Computed values

- LaRhAl2, (001) film, about 11 Å thick (on the ordered crystal's own axes), with Sn for the outermost Al: LDA work function φ 4.31 eV
- TiNbWN3 (P-6, hexagonal), neutral vacant Ti site (Va_Ti), 36-atom supercell, referenced to the pure elements: r²SCAN E_form 4.97 eV
- zinc metagermanate ilmenite, Au-on-Zn substitution (Au_Zn), site fraction 1/8: AM05 net spin magnetization integrated over the cell 1 μ_B, largest on-site spin moment 0.488 μ_B
- Pd2Co8Ni (C2/m, monoclinic): PBEsol total magnetic moment per atom 1.35 μB/atom